Calculated properties

adsorbate-free Ir(111), C atom (bonded to 3 H and N; one of 4 alike) of intact adsorbed Zr(NEtMe)4, surface coverage 0.63 nm⁻² / RPBE ΔSCF on r²SCAN+rVV10 geometries (remark: not checked against measurements) / core-level C 1s binding-energy shift (relative to C bonded to 3 H and N in gaseous Zr(NEtMe)4, a mean over 4 such atoms, after adding the adsorbate-free surface's work function): -0.77 eV
gaseous SbClBr2, name: dibromochloroantimony / binary-encounter-Bethe (BEB) theory on G0W0 levels//ωB97X-D3(BJ) (remark: not checked against measurements) / total electron-impact ionization cross section at 100 eV: 15.2 Å² / total electron-impact ionization cross section at 200 eV: 11.2 Å² / total electron-impact ionization cross section at 500 eV: 6.22 Å² / total electron-impact ionization cross section at 1000 eV: 3.68 Å²
C2H6 on hydroxylated w-ZnO(0001) with 5.6 bridge-bonded OH per nm², intact molecule, surface coverage 0.92 nm^-2 / RPBE-D3//r²SCAN+rVV10 (remark: not checked against measurements; the slab has an unscreened polarization field) / adsorption energy (negative if bound): -0.39 eV
O diffusion along the coincidence interface of Ru(0001) with Ta-terminated WC-type TaN(0001), matched at 16:13 surface cells, rotated by 13.9°, TaN strained by 2.2% and 2.2% / RPBE (remark: the same calculation in r2SCAN missed its lab check; an idealized interface) / activation energy including any defect formation (along [2-1-10]): 1.95 eV / activation energy including any defect formation (along [01-10]): 1.95 eV / activation energy in the easiest direction minus the bulk's: 0.96 eV / activation energy in the easiest direction minus the bulk's, plus the segregation energy: -2.65 eV
OH-terminated α-cristobalite SiO2(101) bearing 4.9 single Si–OH groups per square nanometer, C atom (in C12H16HfN; bonded to 3 H and C; one of 2 alike) of the adsorbed product of the step O-Hf(MeCp)2(OMe)* + NH3 → O-Hf(MeCp)2(NH2)* + MeOH (earlier: Hf(MeCp)2Me(OMe) binds at O-H and loses Me as CH4), surface coverage 0.61 nm⁻² / PBEsol ΔSCF on r²SCAN+rVV10 geometries (remark: not checked against measurements; the product may have lower forms) / core-level C 1s binding-energy shift (relative to C bonded to 3 H and C in gaseous Hf(MeCp)2Me(OMe)): 0.28 eV
monoclinic HfO2 (-111) surface after fluorination (18.3 × 10¹⁴ F atoms/cm²), surface Hf atom (bonded to 3 O and 4 F, and to N of the adsorbate; 2.1 Å below the adsorbate-free surface's top heavy atom) beside intact adsorbed NH3, surface coverage 0.76 nm⁻² / HSE06 ΔSCF on r²SCAN+rVV10 geometries (remark: its lab check passed, but had no case like this; the surface is metastable, as it has a lower form; its calibration, in a metal, may not carry over; a bond of the surface opens; less sure for a transition metal in a compound) / core-level Hf 4f7/2 binding energy (from the vacuum level of the adsorbate-free surface, calibrated to one measured line): 24.95 eV
bixbyite In2O3 (Ia-3), Ga(In)-C(O) complex, charge +4, C1 symmetry, local vibrational mode: the highest of 3 found about its light atoms, an asymmetric O-C-O stretch / RPBE at r²SCAN's lattice (remark: its lab check passed, but had no case like this; the defect has a further local mode, which wasn't calculated) / harmonic wavenumber: 1449 cm-1
Si-substituted GaAlAs2 (P-4m2, 12.5% of the Ga sublattice, dopant concentration 1.4×10²¹ cm⁻³), ordered alloy phase, periodic dopants in the neutral charge state, undoped r2SCAN lattice vectors, spin-orbit effects omitted / LAK on r²SCAN geometries (remark: not checked against measurements; the sampled k-points may miss some valleys) / Fermi level above the conduction band edge: 0.475 eV
non-crystalline In–Ga–Zn oxide with [In]:[Ga]:[Zn] = 1:3:6, O atom (neighbours Zn at 1.97 Å (which has 4 O), Ga at 2.02 Å (5 O), Zn at 2.10 Å (5 O), In at 2.16 Å (6 O)), pristine, quenched model 5, 1 eV broadening, energies calibrated against the measured ZnO peak / r²SCAN with half a core hole (remark: not checked against measurements; a learned potential made the glass) / peak cross-section of the O K-edge absorption (1st of 2 peaks): 1.00 Mb / peak cross-section of the O K-edge absorption (2nd of 2 peaks): 0.90 Mb
gold adatom on iron (100) / transition-state theory on r²SCAN+rVV10 with RPBE's prefactor (remark: this method missed its lab check on barriers) / rate per path of hopping in the easiest direction (25 °C): 79 s⁻¹ / rate per path of hopping in the easiest direction (100 °C): 9100 s⁻¹ / rate per path of hopping in the easiest direction (250 °C): 2.1e+06 s⁻¹ / rate per path of hopping in the easiest direction (400 °C): 4.2e+07 s⁻¹
the reaction Si2Cl6* → SiCl2SiCl3* + Cl* on Si-terminated Mo3Si(110) precovered with 3.0 PF3 per nm², 1.35 nm² cell / harmonic transition-state theory on optB88-vdW//rev-vdW-DF2 (remark: the same calculation in rev-vdW-DF2 missed its lab check on clean surfaces' barriers; the layer rearranges into a higher form than its reference, and a lower one may exist; any barrier to entering the layer is left out; may be too fast, as any rise to the separated fragments isn't counted) / log10 of the reaction probability per collision from the gas (300 °C, if the layer doesn't block it): -2.1
clean α-Al2O3(0001), W atom (in Cl2OW; bonded to O and 2 Cl, and to 2 O of the surface) of reacted WOCl4 (split into Cl2OW (on Al and O) and 2 × Cl (on Al)), surface coverage 0.73 nm⁻² / r²SCAN ΔSCF on r²SCAN+rVV10 geometries (remark: not checked against measurements; other products may be lower; less sure, as electrons probably drifted into a level that the hole pulls down; less sure for a transition metal in a compound) / core-level W 4f7/2 binding-energy shift (relative to W bonded to O and 4 Cl in gaseous WOCl4): -2.14 eV / final-state (screening) part of the W 4f7/2 shift (relative to W bonded to O and 4 Cl in gaseous WOCl4): -0.97 eV
Bi-doped Σ5 (310)[001] symmetric tilt grain boundary of bcc Mo, A = 0.78 nm² per solute / DFT (PBEsol) (remark: only its sign in r2SCAN was checked against measurements) / Rice-Wang change in the work of separation per solute atom (negative if embrittling) (solute left where the cleavage finds it): -3.30 eV
M-phase (P21/c) Hf0.5Zr0.5O2 (110) film with 8 layers of metal ions and vacuum on both sides, 1 HCl adsorbed on each side of the slab per 38 Å² cell, alternating Hf and Zr cation planes / r²SCAN+rVV10 (remark: not checked against measurements) / surface stress along the cell's 5.27 Å edge (positive if tensile): -1.15 N/m / surface stress perpendicular to the cell's 5.27 Å edge (positive if tensile): 0.62 N/m / magnitude of the shear surface stress along the cell's 5.27 Å edge: 0.07 N/m
AlN(0001), with three F for every four top Al atoms, Cl atom (bonded to Al of the surface) of reacted SiH2Cl2 (split into ClH2Si (on Al and F) and Cl (on Al)), coverage 1.00 per nm² / HSE06 ΔSCF on r²SCAN+rVV10 geometries (remark: its lab check passed, but had no case like this; the slab has an unscreened polarization field; the slab's own field lowers the top's lines by roughly 0.55 eV against the substrate's; other products may be lower) / core-level Cl 2p3/2 binding energy (from the vacuum level of the adsorbate-free surface, calibrated to one measured line): 204.32 eV
cubic Rh (Fm-3m), brittle cleavage on a (111) plane containing an interstitial hydrogen layer, hydrogen sheet concentration 31.98/nm², equivalent to 2 in each primitive planar cell, neutral supercell, split at an interlayer distance of 2.19 Å / RPBE on rescaled r²SCAN geometries (remark: not checked against measurements; the guests' form in the crystal is probably only metastable) / relaxed work of separation (both faces together): 0.219 J/m²